Simulation summary

crystal; case; theory; remark; result
Σ5 (310)[001] symmetric tilt grain boundary in L12 Al3Sc; -; PBEsol + Landauer transport; the same calculation in r2SCAN missed its lab check on pure metals' clean boundaries; "specific resistance 1.76 fΩ m²; mean electron reflection probability 50.5 %; Landauer conductance per area 0.2876 ×10¹⁵ S/m²"
the asymmetric 48.9° grain boundary (1 -4 0)/(-10 -2 7) (Σ51) in CsCl-type RuAl; -; LAK + Landauer transport; "the same calculation in r2SCAN missed its lab check on pure metals' clean boundaries; without spin, though a magnetic state lies lower"; "specific resistance 1.86 fΩ m²; mean electron reflection probability (incident from the (1 -4 0) grain) 70.2 %; mean electron reflection probability (incident from the (-10 -2 7) grain) 71.9 %; Landauer conductance per area 0.3819 ×10¹⁵ S/m²"
Mo(110)/RuAl(110) interface (bcc Mo, CsCl-type RuAl); stacking from bottom to top, 11:6 coincidence cell, strain ≤ 0.6%, close-packed rows rotated by 9° from one crystal to the next; PBEsol + Landauer transport; "the same calculation in r2SCAN missed its lab check on sharp joins of pure metals; an idealized interface"; "specific resistance 1.15 fΩ m²; mean electron reflection probability (incident from the lower Mo) 56.9 %; mean electron reflection probability (incident from the upper RuAl) 61.9 %; Landauer conductance per area 0.5175 ×10¹⁵ S/m²"
C11b MoSi2(110) / 4 atomic planes of rock-salt TiN(001) / C11b MoSi2(110) junction; written from the bottom layer up, lattice-matched with 6:12:6 surface cells, strains up to 2.5%, close-packed rows misoriented by 3° at the lower interface and 3° at the upper; PBEsol + Landauer transport; "the same calculation in r2SCAN missed its lab check on sharp joins of pure metals; an idealized interface; sensitive to the cell, as the crystal has few channels"; "specific resistance 11.6 fΩ m²; mean electron reflection probability 57.9 %; Landauer conductance per area 0.04973 ×10¹⁵ S/m²"
Σ9 (221)[1-10] symmetric tilt grain boundary in CsCl-type IrAl; -; LAK + Landauer transport; "the same calculation in r2SCAN missed its lab check on pure metals' clean boundaries; may not be converged"; "specific resistance 8.04 fΩ m²; mean electron reflection probability 69.4 %; Landauer conductance per area 0.08633 ×10¹⁵ S/m²"
Ti-terminated rock-salt TiN(111) / CsCl-type RuAl(110) junction; stacking from bottom to top, 10:6 coincidence cell, strain ≤ 1.2%, close-packed rows rotated by 19° from one crystal to the next; LAK + Landauer transport; "the same calculation in r2SCAN missed its lab check on sharp joins of pure metals; an idealized interface"; "specific resistance 1.57 fΩ m²; mean electron reflection probability (incident from the lower TiN) 67.2 %; mean electron reflection probability (incident from the upper RuAl) 68.3 %; Landauer conductance per area 0.4320 ×10¹⁵ S/m²"
bcc-Mo(110)/O/bcc-Mo(110) with an interfacial O areal density of 35.6 nm⁻²; from bottom to top, no twist between close-packed directions; LDA + Landauer transport; "the same calculation in r2SCAN missed its lab check on sharp joins of pure metals; an idealized interface; its magnetic state is unsure; a lower structure may exist"; "specific resistance 7.11 fΩ m²; mean electron reflection probability 89.6 %; Landauer conductance per area 0.1259 ×10¹⁵ S/m²"
the fcc Cu(111) / 1 atomic plane of hcp Ru(0001) / fcc Cu(111) junction; listed from the bottom up, matched at 13:12:13 surface cells, strained by up to 1.8%, each crystal's close-packed rows turned from the last one's by 16° then 16°, the two leads aligned; PBEsol + Landauer transport; "the same calculation in r2SCAN missed its lab check on sharp joins of pure metals; an idealized interface; a layer is distorted or partly rebuilt; its magnetic state is unsure; a lower structure may exist"; "specific resistance 0.447 fΩ m²; mean electron reflection probability 33.2 %; Landauer conductance per area 0.7423 ×10¹⁵ S/m²"
the Σ59 (7-13)[11-2] symmetric tilt grain boundary in fcc Al; -; PBEsol + Landauer transport; the same calculation in r2SCAN missed its lab check; "specific resistance 0.315 fΩ m²; mean electron reflection probability 32.1 %; Landauer conductance per area 1.021 ×10¹⁵ S/m²"
Ta-terminated rock-salt TaN(111) / hcp Ru(0001) junction; stacking from bottom to top, 3:4 coincidence cell, strain ≤ 0.2%, close-packed rows rotated by 30° from one crystal to the next; PBEsol + Landauer transport; "the same calculation in r2SCAN missed its lab check on sharp joins of pure metals; an idealized interface"; "specific resistance 0.871 fΩ m²; mean electron reflection probability (incident from the lower TaN) 59.5 %; mean electron reflection probability (incident from the upper Ru) 59.0 %; Landauer conductance per area 0.6807 ×10¹⁵ S/m²"
the (50-52) twin boundary in WC-type TaN; -; PBEsol + Landauer transport; "the same calculation in r2SCAN missed its lab check on pure metals' clean boundaries; a lower structure may exist; sensitive to the cell, as the crystal has few channels"; "specific resistance 109 fΩ m²; mean electron reflection probability 82.8 %; Landauer conductance per area 0.007595 ×10¹⁵ S/m²"
the Σ51 (117)[1-10] symmetric tilt grain boundary in rock-salt ZrN; -; PBEsol + Landauer transport; the same calculation in r2SCAN missed its lab check on pure metals' clean boundaries; "specific resistance 1.42 fΩ m²; mean electron reflection probability 60.3 %; Landauer conductance per area 0.4243 ×10¹⁵ S/m²"